Calculated properties

1. parallel bilayer of Bi2SeTe2 in AbCaB BcAbC stacking, stacking sequence read from the bottom up, capital letters denote anions: HSE06-D3(BJ) on r2SCAN+rVV10 geometries (remark: not checked against measurements; sensitive to the layer spacing, which this method didn't relax) energy relative to AbCaB CaBcA stacking 230.97 meV per unit cell